Within r2SCAN with spin–orbit coupling, C6H8N2O2 in P21/c is found to have a valence spin splitting of 0.00 meV, a valence spin splitting coefficient α of 0.00 eV Å, a conduction spin splitting of 0.00 meV and a conduction spin splitting coefficient α of 0.00 eV Å.
Within r2SCAN meta-GGA, TcCsF8 in P4/nmm is found to have a nearest neighbours (Tc–F) of 1.89 Å and a nearest neighbours (Cs–F) of 3.15 Å.
Cs4HgAs2 in R-3m was studied in r2SCAN+rVV10, where its electron mass (in the ab plane) equals 0.32 m_e and its electron mass (along c) equals 0.29 m_e.
Cu6OF11 in P1 was studied in r2SCAN meta-GGA, where its field gradient Vzz (O) equals -14.5 ×10²¹ V/m², its field gradient's asymmetry (O) equals 0.64, its quadrupole coupling size (O) equals 8.98 MHz and its highest NQR line (O) equals 2.52 MHz.
Within r2SCAN meta-GGA, Mg3Si2As4 in C2/c is found to have a distance to the next valence band of 0.18 eV.
CsRhMo2O8 in P-3m1 was studied in r2SCAN meta-GGA, where its gap slope with pressure equals 12.6 meV/GPa, its computed gap slope with log volume equals -0.31 eV, its computed least direct gap slope with log volume equals -0.42 eV and its hydrostatic bulk modulus equals 24.5 GPa.
Within r2SCAN meta-GGA, ordered Cd0.75Zn0.25S in P-43m is found to have a bulk modulus of 64 GPa.
HfMgK2S4 in P2/m was studied in r2SCAN meta-GGA, where its field gradient Vzz (Mg) equals 0.75 ×10²¹ V/m², its field gradient's asymmetry (Mg) equals 0.18, its quadrupole coupling size (Mg) equals 3.60 MHz, its highest NQR line (Mg) equals 1.07 MHz, its field gradient Vzz (Hf) equals -14.3 ×10²¹ V/m² and its field gradient's asymmetry (Hf) equals 0.27.
InRh2Ba in P6_3/mmc was studied in r2SCAN meta-GGA, where its mean interband ε2 from 800 to 2500 nm equals 20.
C8H14Cl2N2O2Pd in P-1 was studied in r2SCAN+rVV10 shifted to the HSE06 gap, where its refractive index at long wavelengths equals 1.71, its electronic permittivity equals 2.94, its refractive index at 589 nm equals 1.74, its birefringence at long wavelengths equals 0.069, its birefringence at 589 nm equals 0.078 and its Abbe number equals 36.
Within r2SCAN shifted to the HSE06 gap, SnAgSeF in P4/nmm is found to have a refractive index at 589 nm (across c) of 5.02 and a refractive index at 589 nm (along c) of 3.23.
Within r2SCAN+rVV10 shifted to the HSE06 gap, ThCuRbSe3 in Cmcm is found to have a refractive index at long wavelengths of 2.41, an electronic permittivity of 5.80, a refractive index at 589 nm of 2.58, a birefringence at long wavelengths of 0.222, a birefringence at 589 nm of 0.295 and an onset of direct absorption at 1 per μm of 2.99 eV.
Ca3RbCs4Br12 in Im-3m was studied in r2SCAN+rVV10, where its volume equals 39.2 Å³ per atom.
Ga3Rh2Sc3Ge in P-62m was studied in r2SCAN meta-GGA, where its electrons per atom (filled shells, Sc 3d) equals 1.8, its band centre from the Fermi level (filled shells, Sc 3d) equals -2.27 eV, its electrons per atom (filled shells, Rh 4d) equals 8.4, its band centre from the Fermi level (filled shells, Rh 4d) equals -2.61 eV, its electrons per atom (filled shells, Ga 4s) equals 1.2 and its band centre from the Fermi level (filled shells, Ga 4s) equals -6.50 eV.
Within r2SCAN meta-GGA, NiZr3Ge3 in C2/m is found to have a colour CIELAB (L*) of 75, a colour CIELAB (a*) of 1, a colour CIELAB (b*) of 3 and a colour CIELAB (C*) of 3.
K2SrInCl5 in Cmc21 was studied in r2SCAN+rVV10, where its band centre from the valence band top (filled shells, Cl 3p) equals -2.45 eV.